Compound  Case  Theory  Remark  Result
the reaction Si2Cl6* → SiCl2SiCl3* + Cl* on Si-terminated NbSi2(10-12) precovered with 7.8 Cl per nm²  1.53 nm² cell  r2SCAN+rVV10//rev-vdW-DF2  the same calculation in rev-vdW-DF2 missed its lab check on clean surfaces' barriers; the surface itself rearranges; counts from the reactant's rearranged layer; only an estimate, as no saddle converged  transition-state energy referenced to the vapor-phase reactant 2.10 eV
β-Si3N4(0001) slab capped with 6.0 NH2/nm² and 6.0 NH/nm²  etch step (*N)2(*NH)SiCl + H2O(g) → (*N)2(*NH)Si(OH) + HCl(g) (H2O replacing Cl), 1.50 nm² cell  r2SCAN+rVV10  -  d(Si–O) of the new bond in the product 1.67 Å